DFT results

CrRhO4 (P21/c) by r2SCAN+U -> ρλ along the worst axis 44.9 ×10⁻¹⁶ Ω m², charge-current spin polarization P_j 99 %
Bi3O2(PO4)2 (P-1) by r2SCAN -> ρλ along the worst axis 284 ×10⁻¹⁶ Ω m², charge-current spin polarization P_j -86 %
orthorhombic Ni₂Pt (Cmcm) by r2SCAN -> ρλ along the worst axis 7.89 ×10⁻¹⁶ Ω m², charge-current spin polarization P_j 13 %
tetragonal Sc₉Mg₅Ni₄ (P4/mmm) by r2SCAN -> ρλ along the worst axis 29.3 ×10⁻¹⁶ Ω m²